{"compound": "yttrium aluminium monoclinic (Y4Al2O9)", "system": "electron trapped by its own lattice distortion", "method": "r2SCAN meta-GGA", "remark": "the carrier may be free", "energy gain upon self-trapping [eV]": 0.42, "level depth from the CBM (E_CBM − E) [eV]": 2.20, "lattice deformation energy [eV]": 1.78}
{"compound": "strontium nickel arsenide (SrNi2As2)", "space_group": "I4/mmm", "system": "(101)-oriented surface, As termination above Ni", "method": "r2SCAN meta-GGA", "surface energy γ [J m⁻²]": 0.80}
{"compound": "intermetallic ErCuIn", "space_group": "P-62m", "system": "(10-10)-oriented surface, half a layer of ErCuIn termination above In", "method": "r2SCAN meta-GGA", "surface energy γ [J m⁻²]": 1.45}
{"compound": "YS0.267N0.733", "space_group": "Fm-3m", "system": "random solid solution", "method": "r2SCAN meta-GGA", "E_f [eV per atom]": -1.98}
{"compound": "Cs2CdSn3Se8", "space_group": "P212121", "system": "Cs on Cd's site", "method": "HSE06 hybrid DFT", "(+/−) transition level above the valence band [eV]": 1.00, "(+/−) transition level below the conduction band [eV]": 1.02}
{"compound": "intermetallic Zr2MnPd", "space_group": "P4/mmm", "system": "manganese–zirconium anti-site defect pair, charge: 0", "method": "r2SCAN meta-GGA", "E_f (close antisite pair) [eV]": 0.91}
{"compound": "dysprosium oxide", "space_group": "Ia-3", "system": "C-for-Dy substitution, Wyckoff position 24d at (0.28, 0, 0.25)", "method": "HSE06 hybrid DFT", "remark": "further charges may be stable; 4f levels left out", "(+/−) transition level above the valence band [eV]": 3.65, "(+/−) transition level below the conduction band [eV]": 1.83, "(−/3−) transition level above the valence band [eV]": 5.12, "(−/3−) transition level below the conduction band [eV]": 0.37}
{"compound": "Hf5Si3N", "space_group": "P6_3/mcm", "system": "(0001)-oriented surface, Hf3Si3 termination above Hf2N", "method": "r2SCAN meta-GGA", "vacuum work function [eV]": 4.19}
{"compound": "WSiO5", "space_group": "C2/c", "system": "(001)-oriented surface, half a layer of SiO termination above O", "method": "r2SCAN meta-GGA", "perpendicular relaxation of the outermost silicon atoms away from the slab's central plane [Å]": -1.03, "perpendicular relaxation of the outermost oxygen atoms away from the slab's central plane [Å]": -0.08}
{"compound": "zincblende CuCl", "system": "(100)-oriented surface, half a layer of Cu termination above Cl, from the bulk band edges", "method": "HSE06 hybrid DFT", "VBM depth below vacuum [eV]": 5.77}
{"compound": "4H-SiC", "system": "N-P pair (N_i–P_Si)", "method": "r2SCAN meta-GGA", "(2+/+) double donor level above the valence band [eV]": -0.15, "(+/0) donor level above the valence band [eV]": 1.22}
{"compound": "mixed-valence perovskite CsAuI3", "system": "(001)-oriented surface, half a layer of Cs termination above I, from the bulk band edges", "method": "HSE06 hybrid DFT", "electron affinity (EA) [eV]": 4.26}